Simulation summary

PtSnO4 (P2/m) by DFT (r2SCAN) => K0 214 GPa
orthorhombic VCoP (Pnma) by DFT (r2SCAN) => K0 214 GPa
trigonal Tl2Sb4S (P-3m1) by r2SCAN+rVV10 => K0 26 GPa
trigonal ordered Ti2Mn3Ge0.5Si0.5 (P-3m1) by DFT (PBEsol) => K0 222 GPa
monoclinic trititanium pentoxide (Cc) by r2SCAN+U => K0 192 GPa
cubic NaLi2Cu3Ir2O12 (Pn-3) by r2SCAN+U => K0 124 GPa
tetragonal Ca8CoBi3N3 (P4/mmm) by r2SCAN+rVV10 => K0 61 GPa
monoclinic ZnFeOCl3 (P21/c) by r2SCAN+U+rVV10 => K0 14 GPa
ScPtAs (F-43m) by DFT (r2SCAN) => K0 130 GPa
monoclinic Mg3ZrB6O14 (Cm) by DFT (r2SCAN) => K0 210 GPa
monoclinic In12P10S3 (Cc) by r2SCAN+rVV10 => K0 55 GPa
hexagonal Nb16CrAl7C8 (P-6m2) by DFT (PBEsol) => K0 179 GPa